Compound, Symmetry, System, Functional, Remark, Result
HfZrO4, R-3m, at 1.5 GPa, SCAN, -, harmonic mean of the directional hole effective masses 0.706 m_e
tetragonal Ba3ZrHf2O9, No. 123, uniaxial [001] strain of +3%, LDA, doubtful, harmonic mean of the directional hole effective masses 1.232 m_e
monoclinic SnTiI8, No. 3, -, PBE, -, harmonic mean of the directional hole effective masses 0.685 m_e
monoclinic ScInN2, No. 12, -, PBE, -, harmonic mean of the directional hole effective masses 0.528 m_e
trigonal TiSiO4, No. 164, pressure: 4 GPa, r2SCAN, -, harmonic mean of the directional hole effective masses 1.139 m_e
orthorhombic ZrSiO4, No. 30, constrained to the ZrTiO4 lattice, PBEsol, doubtful, harmonic mean of the directional hole effective masses 2.303 m_e
trigonal Mg2CdZnO4, No. 156, -, RPBE, -, harmonic mean of the directional hole effective masses 1.190 m_e
monoclinic Sb2O5, No. 14, "biaxial ε_∥ = -0.8%, (100) plane", r2SCAN, doubtful, harmonic mean of the directional hole effective masses 1.261 m_e
cubic Cs2HfF6, No. 225, pressure: 5 GPa, PBE, doubtful, harmonic mean of the directional hole effective masses 6.095 m_e
monoclinic HgMnTe2, No. 8, -, PBEsol, -, harmonic mean of the directional hole effective masses 0.432 m_e; maximum local spin moment 4.088 μ_B
BiInSeTe2, -, two-dimensional (2D) nanosheet, PBE, -, harmonic mean of the directional hole effective masses 0.252 m_e
monoclinic ScTaCl8, No. 3, -, r2SCAN+rVV10, doubtful, harmonic mean of the directional hole effective masses 2.113 m_e
YSc2In2N5, Cm, -1% biaxial strain in the (001) plane, PBE, -, harmonic mean of the directional hole effective masses 0.486 m_e; strain energy per atom 2.931 meV/atom; direction-averaged in-plane stress σ_ip (positive for tension) -3.520 GPa
cubic AgVO3, No. 227, -, r2SCAN+D3(BJ), -, harmonic mean of the directional hole effective masses 0.778 m_e
monoclinic Na2AgBi3S6, No. 12, -, PBE, -, harmonic mean of the directional hole effective masses 0.515 m_e
GeO2, Fddd, -, PBE+D3, doubtful, harmonic mean of the directional hole effective masses 2.257 m_e